Simulation summary

MgY2Fe2 (P4/mbm) by DFT (PBE) => average volume per atom 21.1 Å3/atom
B20 ruthenium monosilicide, +1.5% uniaxial strain parallel to [111] by DFT (PBE) => average volume per atom 13.4 Å3/atom